YFeRh4Ga2 (space group No. 123) by r²SCAN -> lightness (L*) 78, CIELAB red-green coordinate a* 1, CIELAB b* -1, chroma C* 1
Ag5Al6 (space group No. 12) by r²SCAN -> lightness (L*) 91, CIELAB red-green coordinate a* 0.00, CIELAB b* -1, chroma C* 1
La6NiZn5 (space group No. 71) by r²SCAN -> lightness (L*) 82, CIELAB red-green coordinate a* -4, CIELAB b* -1, chroma C* 4
CsPo2O6 (space group No. 227) by r²SCAN -> lightness (L*) 39, CIELAB red-green coordinate a* -5, CIELAB b* -13, chroma C* 14
Y3Ru2Si4 (space group No. 12) by r²SCAN -> lightness (L*) 72, CIELAB red-green coordinate a* 1, CIELAB b* 1, chroma C* 1
Ti3InC2 MAX phase by r²SCAN -> lightness (L*) 75, CIELAB red-green coordinate a* 4, CIELAB b* -2, chroma C* 4
SrPd3Al2 (space group No. 63) by r²SCAN -> lightness (L*) 83, CIELAB red-green coordinate a* 1, CIELAB b* 11, chroma C* 11
V6WCo (space group Pm-3) by r²SCAN -> lightness (L*) 84, CIELAB red-green coordinate a* 0.00, CIELAB b* 1, chroma C* 1